formula; space group; method; remark; result; measured
ScZnInO4; R3m; MACE-MPA-0 (machine-learned potential); -; "G_H 48.05 GPa; polycrystalline Young's modulus (Hill) 128.8 GPa; second-order elastic constant C11 226.1 GPa; second-order elastic constant C12 145.2 GPa; second-order elastic constant C13 82.35 GPa; second-order elastic constant C33 174.5 GPa"; -
elemental iron; Fm-3m; PET-MAD-S 1.6 (machine-learned potential); -; "G_H 150.2 GPa; polycrystalline Young's modulus (Hill) 374.5 GPa; second-order elastic constant C11 370.6 GPa; second-order elastic constant C12 184.9 GPa; second-order elastic constant C44 207.2 GPa; Voigt-Reuss-Hill Poisson ratio ν_VRH 0.247"; "Fe (bcc): Young's modulus 205 GPa (polycrystal, random grain orientation); Fe (bcc, Im-3m): shear modulus 83 GPa; Fe (α, bcc, Im-3m): Poisson's ratio 0.28"
zinc-blende SiGe; -; Tersoff (force field); -; "G_H 56.96 GPa; polycrystalline Young's modulus (Hill) 140.1 GPa; relative energy vs. the wurtzite polymorph 0.00 meV atom⁻¹; Voigt-Reuss-Hill Poisson ratio ν_VRH 0.230; theoretical Vickers hardness (H_v, empirical model) 8.601 GPa; longitudinal sound velocity v_l (polycrystalline) 6.424 km s⁻¹"; -
Ga6P2AsSb3; Pmm2; PBEsol; -; "G_H 37.58 GPa; polycrystalline Young's modulus (Hill) 94.11 GPa; Voigt-Reuss-Hill Poisson ratio ν_VRH 0.252; theoretical Vickers hardness (H_v, empirical model) 5.674 GPa; longitudinal sound velocity v_l (polycrystalline) 4.673 km s⁻¹; polycrystalline transverse sound velocity 2.690 km s⁻¹"; -
CdHg4S5; I-4m2; PBEsol; -; "G_H 16.05 GPa; polycrystalline Young's modulus (Hill) 44.23 GPa; second-order elastic constant C11 88.43 GPa; second-order elastic constant C12 38.90 GPa; second-order elastic constant C13 54.71 GPa; second-order elastic constant C33 71.03 GPa"; -
ZrMoSi2; Pmm2; SevenNet-l3i5 (machine-learned potential); doubtful: it relaxed to a cell whose proportions differ from the given one's by over 8%; "G_H 54.60 GPa; polycrystalline Young's modulus (Hill) 144.2 GPa; Voigt-Reuss-Hill Poisson ratio ν_VRH 0.321; longitudinal sound velocity v_l (polycrystalline) 5.871 km s⁻¹; polycrystalline transverse sound velocity 3.015 km s⁻¹; θ_D from elastic constants 392.4 K"; -
boron monophosphide; P6_3/mmc; r2SCAN+rVV10; -; "G_H 48.92 GPa; polycrystalline Young's modulus (Hill) 119.8 GPa; second-order elastic constant C11 417.0 GPa; second-order elastic constant C12 112.1 GPa; second-order elastic constant C13 -0.86 GPa; second-order elastic constant C33 27.07 GPa"; BP (F-43m): shear modulus 136 GPa, Young's modulus 324 GPa
HfWO5; Pmma; CHGNet 0.3.0 (machine-learned potential); -; "G_H 80.02 GPa; polycrystalline Young's modulus (Hill) 211.6 GPa; Voigt-Reuss-Hill Poisson ratio ν_VRH 0.322; longitudinal sound velocity v_l (polycrystalline) 6.154 km s⁻¹; polycrystalline transverse sound velocity 3.153 km s⁻¹; θ_D from elastic constants 446.8 K"; -
YGa2Al3N6; Cm; PET-OMat-S (machine-learned potential); -; "G_H 78.41 GPa; polycrystalline Young's modulus (Hill) 202.2 GPa; Voigt-Reuss-Hill Poisson ratio ν_VRH 0.289; longitudinal sound velocity v_l (polycrystalline) 7.681 km s⁻¹; polycrystalline transverse sound velocity 4.184 km s⁻¹; θ_D from elastic constants 604.4 K"; -
TaNb2CN2; Cm; SevenNet-l3i5 (machine-learned potential); -; "G_H 157.6 GPa; polycrystalline Young's modulus (Hill) 401.1 GPa; Voigt-Reuss-Hill Poisson ratio ν_VRH 0.272; longitudinal sound velocity v_l (polycrystalline) 7.094 km s⁻¹; polycrystalline transverse sound velocity 3.967 km s⁻¹; θ_D from elastic constants 586.9 K"; -
Ta2Nb3N5; R-3m; PET-MAD-S 1.6 (machine-learned potential); -; "G_H 77.51 GPa; polycrystalline Young's modulus (Hill) 210.4 GPa; second-order elastic constant C11 344.9 GPa; second-order elastic constant C12 164.9 GPa; second-order elastic constant C13 221.6 GPa; second-order elastic constant C33 304.8 GPa"; -
Fe8PtNi3; P-3m1; EAM (force field); -; "G_H 39.28 GPa; polycrystalline Young's modulus (Hill) 107.8 GPa; second-order elastic constant C11 237.9 GPa; second-order elastic constant C12 108.9 GPa; second-order elastic constant C13 75.82 GPa; second-order elastic constant C33 265.9 GPa"; -
Ba3In2O5Cl2; I4/mmm; PET-OMAD-S (machine-learned potential); -; "G_H 31.74 GPa; polycrystalline Young's modulus (Hill) 82.80 GPa; second-order elastic constant C11 130.4 GPa; second-order elastic constant C12 81.88 GPa; second-order elastic constant C13 38.80 GPa; second-order elastic constant C33 86.92 GPa"; -
RuFe2Pd; P4/mmm; MACE-MPA-0 (machine-learned potential); not the ground state; "G_H 44.64 GPa; polycrystalline Young's modulus (Hill) 123.0 GPa; second-order elastic constant C11 185.4 GPa; second-order elastic constant C12 169.3 GPa; second-order elastic constant C13 159.0 GPa; second-order elastic constant C33 168.1 GPa"; -
NiCr2Se4; Fd-3m; PET-OMat-S (machine-learned potential); -; "G_H 18.00 GPa; polycrystalline Young's modulus (Hill) 50.02 GPa; second-order elastic constant C11 108.5 GPa; second-order elastic constant C12 59.06 GPa; second-order elastic constant C44 14.53 GPa; Voigt-Reuss-Hill Poisson ratio ν_VRH 0.390"; -
ScBP2; Cm; MACE-MPA-0 (machine-learned potential); -; "G_H 35.00 GPa; polycrystalline Young's modulus (Hill) 90.94 GPa"; -